gaseous PhNHMe⁺, doublet, cation of: N-methylaniline by ωB97X-D3(BJ) => greatest internuclear distance between two C atoms bonded to each other 1.439 Å